## non-crystalline Al2O3 with 7.2 surface OH groups per square nanometer, reaction C3H9Si* + H2 → C3H10Si + H* at a full inhibitor layer of (dimethylamino)trimethylsilane (bound by SiMe3(NMe2) + H* → SiC3H9* + C2H7N; 2.7 per nm²), 1.11 nm² cell, gas at 10 Pa
transition-state theory on HSE06-D3(BJ)//r2SCAN+rVV10 results
remark: r2SCAN+rVV10 missed its lab check on layers' densities and losses; one patch of a glass that a learned potential made; the slab has a lower form; with estimated vibrations
log10 of the site-normalized net reaction rate in s⁻¹ at 150 °C, with competing channels neglected: -24.8
log10 of the site-normalized net reaction rate in s⁻¹ at 250 °C, with competing channels neglected: -19.6
log10 of the site-normalized net reaction rate in s⁻¹ at 350 °C, with competing channels neglected: -16.0
log10 of the site-normalized net reaction rate in s⁻¹ at 450 °C, with competing channels neglected: -13.4

## RhSi [P213], free-standing 0.86 nm diameter [110] nanowire, 30 atoms per repeat, as Rh15Si15, 300 K, current along the wire
RPBE on rescaled r2SCAN geometries results
remark: not checked against measurements; functionals differ widely on its moments; the k-mesh may miscount a channel
ballistic conductance G with a rigid -0.2 eV shift of the Fermi level: 1.62 G₀
ballistic conductance G with a rigid -0.1 eV shift of the Fermi level: 0.945 G₀
ballistic conductance G with a rigid +0.1 eV shift of the Fermi level: 0.783 G₀
ballistic conductance G with a rigid +0.2 eV shift of the Fermi level: 1.49 G₀

## [Al(H2O)6]³⁺ + H2NSO3⁻ ⇌ [Al(H2NSO3)(H2O)5]²⁺ + H2O in water, ligand, in any protonation state: sulfamate
DLPNO-CCSD(T)/CBS//B3LYP-D4 plus ωB97M-V/SMD solvation with no outer waters results
remark: the same calculation in ωB97M-V/SMD missed its lab check; the method's mean absolute error on like measurements is 9.5 log units
log10 of the association constant at 25 °C: 3.9

## reaction of HCl with the hafnium silicate model compound HfF3-OSi(OH)3 to break the Hf–O bond under aqueous conditions, 3 further explicit waters, etchant at 1 mol/L, its parts already together, a path on which the metal first binds the new group
ωB97M-V/C-PCM//B3LYP-D4 results
remark: this method missed its lab check; includes the metal's uptake of water; the metal may hold too few waters; forms with a further bridge, which can be much lower, were left out
free energy of the pre-reaction complex with respect to the isolated reactants at 25 °C: -88.2 kJ/mol
ΔG‡(TS1) vs. separated reactants (Hf–Cl formation, 25 °C): -55.9 kJ/mol
ΔG of the intermediate vs. separated reactants (bond intact, new ligand other than H2O on the metal, 25 °C): -109.9 kJ/mol
Gibbs free energy of TS2 (Hf–O bond cleavage) relative to the separated reactants at 25 °C: -100.5 kJ/mol
Gibbs free energy of the product complex relative to the separated reactants at 25 °C: -107.4 kJ/mol